First-principles data

| Crystal | Symmetry | Method | Remark | Result |
|---|---|---|---|---|
| Ta2Nb4MoW5 | #139 | r²SCAN+SOC | - | density of states within about 0.4 eV of the Fermi energy 0.720 states/eV per atom; energy of mixing ΔE_mix (reference states: TaNb2Mo3 and TaNb2W3, both in space group P4/mmm) -0.362 meV per atom |
| ZrMn2Co2Cu | #44 | DFT-LDA | not the ground state | density of states within about 0.4 eV of the Fermi energy 1.262 states/eV per atom; spin polarization near E_F 11.63 %; maximum local spin moment 0.985 μ_B |
| HfTiTa8Mo2 | #2 | rev-vdW-DF2 | - | density of states within about 0.4 eV of the Fermi energy 1.232 states/eV per atom |
| Sc2ZrIn | #123 | HSE12s | - | density of states within about 0.4 eV of the Fermi energy 0.730 states/eV per atom |